First-principles data

crystal & space group & system & method & calculated bandgap [eV] \\
\hline
YbNi$_2$P$_2$ (100) & I4/mmm & 7.7 Å film & r²SCAN & 0.0 \\
Ta$_2$NbWC$_4$ (110) & P4mm & 6.6 Å film & HSE06 & 0.0 \\